Simulation summary

rev-vdW-DF2 gives Cu3TaS3Te in R3m a hole conductivity effective mass (directional harmonic mean) of 0.589 m0. PBEsol predicts that Li4CdN2 in R-3m has an effective mass of electrons of 0.62 m0.